Computed values

[ωB97M-V//ωB97X-D3(BJ)] gas-phase dissociation ZnEt(SiMe3)⁺ → ZnEt⁺ + SiMe3 (remark: not checked against measurements): dissociation energy D_0 = 2.40 eV
[ωB97M-V//ωB97X-D3(BJ)] MoO(NH₂)⁺ → Mo(NH₂)⁺ + O (gas phase) (remark: not checked against measurements): dissociation energy D_0 = 5.63 eV
[ωB97M-V//ωB97X-D3(BJ)] the gas-phase dissociation Ru(CO)5⁻ → Ru(CO)4⁻ + CO (remark: not checked against measurements): dissociation energy D_0 = 0.14 eV
[ωB97M-V//ωB97X-D3(BJ)] loss of SiH₃O from gas-phase (SiH₃)₂O⁺ to form SiH₃⁺ (remark: not checked against measurements): dissociation energy D_0 = 2.83 eV
[ωB97M-V//ωB97X-D3(BJ)] removal of one neutral SiH₃ fragment from the free Bi(SiH₃)₂⁻ ion to leave Bi(SiH₃)⁻ (remark: not checked against measurements): dissociation energy D_0 = 2.33 eV
[ωB97M-V//ωB97X-D3(BJ)] the gas-phase dissociation ZnMe2(NCMe)⁺ → ZnMe2 + MeCN⁺, NCMe: acetonitrile (remark: not checked against measurements): dissociation energy D_0 = 4.46 eV
[ωB97M-V//ωB97X-D3(BJ)] gas-phase dissociation GaMe(OEt)⁺ → GaMe + OEt⁺ (rearranged) (remark: not checked against measurements): dissociation energy D_0 = 2.04 eV
[ωB97M-V//ωB97X-D3(BJ)] gas-phase dissociation TiCp2Cl2⁻ → TiCpCl2 + Cp⁻ (remark: not checked against measurements): dissociation energy D_0 = 2.46 eV
[ωB97M-V//ωB97X-D3(BJ)] the gas-phase dissociation c-C4F8⁻ → c-C4F7 + F⁻, parent molecule: octafluorocyclobutane (remark: not checked against measurements): dissociation energy D_0 = 2.23 eV
[ωB97M-V//ωB97X-D3(BJ)] the gas-phase dissociation AgCl(PMe3)⁻ → Ag(PMe3) + Cl⁻ (remark: not checked against measurements; the ion is at best metastable; a dipole-bound anion wouldn't show in this basis): dissociation energy D_0 = 0.93 eV
[ωB97M-V//ωB97X-D3(BJ)] the gas-phase dissociation SOF4⁻ → SOF3 + F⁻ (remark: not checked against measurements): dissociation energy D_0 = 2.75 eV
[ωB97M-V//ωB97X-D3(BJ)] the gas-phase dissociation GaCl3(CO)⁻ → GaCl2(CO)⁻ (as loosely held pieces) + Cl (remark: not checked against measurements): dissociation energy D_0 = 2.99 eV